Calculated properties

Within r²SCAN with HSE06 band edges, Li incorporated on the Cd sublattice (LiCd) in Cd5OS4 (I-4m2) (on the 4e position, fractional coordinates 0, 0, 0.22) (remark: further charges may be stable) is found to have a unpaired electrons (charge 0) of 1 and a unpaired electrons (charge -1) of 0.00.
A (201) slab of Fe3B2 (P4/mbm) (B termination above Fe) was studied in DFT (r2SCAN), where its tensile surface stress averaged over directions equals 3.4 N/m.
Within DFT (r2SCAN), a (110) slab of Al2WO6 (P42/mnm) (O (out of 3 O) termination above 2 O (out of 3 O) and Al4W2O6) is found to have a surface energy of 1.02 J/m².
Within DFT (r2SCAN), the (110) surface of Yb2Ru2O7 (Fd-3m) (ending in YbRuO3 over 2 O and, on the other side, ending in 2 O over YbRu) is found to have a mean surface energy of 1.56 J/m² and a mean tensile surface stress averaged over directions of 1.3 N/m.